{"compound": "CoNiSi4", "space_group": "R-3m", "method": "PW91", "mean density of states in a window of roughly ±0.4 eV centred on EF [states/eV per atom]": 0.218}
{"compound": "AuCuSn2", "space_group": "No. 148", "method": "PW91", "mean density of states in a window of roughly ±0.4 eV centred on EF [states/eV per atom]": 0.351}